DFT results

* monoclinic As2Se3 (P21/c), at 300 K: r²SCAN+rVV10 lattice thermal conductivity 1.9 W/(m K), isotopically pure lattice thermal conductivity 1.9 W/(m K), lattice thermal conductivity in 100 nm grains 1.5 W/(m K), lattice thermal diffusivity 1.3 mm²/s, isochoric heat capacity 1.51 MJ/(m³ K), heat capacity weighted anharmonic linewidth percent of frequency 1.2; vs experiment: As2Se3 (amorphous): thermal conductivity 0.205 W/(m K)